Calculated properties

Calculations on the reaction Si-C + CH3OH → Si-OCH3 + H-C of one molecule with one Si-C bond in H-free amorphous silicon oxycarbide with 9 at.% C (Si42C10O64 model) (at one 1.95 Å bond picked as typical, with the attacked Si bonded to 2 O and 2 C, and the leaving C to 4 Si at angles of 96°, 103° and 127° to the bond, in the product) with r²SCAN+rVV10 (remark: the glass is a bond-switching model) yield a distance from the attacked Si to the leaving C of 3.17 Å, a distance from the attacked Si to the molecule's O of 1.65 Å, a distance from the molecule's O to the transferred H of 1.76 Å and a distance from the leaving C to the transferred H of 1.09 Å.
Calculations on the reaction Si-CH3 + CH3OH → Si-OCH3 + CH4 of one molecule with one Si-CH3 bond in organosilicate glass (SiCOH) with one methyl group to each Si (modelled as Si22C22O33H66) (at one 1.84 Å bond picked for a low transition state, with the attacked Si bonded to 3 O and 1 C, and the leaving C to 3 H and 1 Si at angles of 111°, 111° and 112° to the bond, with the molecule beside it, before it reacts) with r²SCAN+rVV10 (remark: the glass is a bond-switching model) yield a distance from the attacked Si to the leaving C of 1.83 Å, a distance from the attacked Si to the molecule's O of 4.07 Å, a distance from the molecule's O to the transferred H of 0.97 Å and a distance from the leaving C to the transferred H of 3.46 Å.
With r²SCAN+rVV10, we obtain for the reaction Si-C + H2S → Si-SH + H-C of one molecule with one Si-C bond in amorphous organosilica (SiCOH) with a quarter of its siloxane linkages replaced by Si-CH2-Si (represented by Si32C16O48H32) (at one 1.85 Å bond picked for a low transition state, with the attacked Si bonded to 2 O and 2 C, and the leaving C to 2 H and 2 Si at angles of 106°, 111° and 114° to the bond, in the product) (remark: the glass is a bond-switching model) a distance from the attacked Si to the leaving C of 3.75 Å, a distance from the attacked Si to the molecule's S of 2.15 Å, a distance from the molecule's S to the transferred H of 2.51 Å and a distance from the leaving C to the transferred H of 1.09 Å.